Ca3Pd4Si2 (space group C2/m, #12) | DFT (r2SCAN) | stiffness coefficient c11 98.0 GPa | stiffness coefficient c12 58.9 GPa | stiffness coefficient c13 51.4 GPa | stiffness coefficient c22 153 GPa | stiffness coefficient c23 75.6 GPa | stiffness coefficient c33 118 GPa
C11H10BrN3O (space group P-1, #2) | r2SCAN+rVV10 | stiffness coefficient c24 -2.0 GPa | stiffness coefficient c25 1.4 GPa | stiffness coefficient c26 -1.2 GPa | stiffness coefficient c34 -2.6 GPa | stiffness coefficient c35 5.1 GPa | stiffness coefficient c36 -1.9 GPa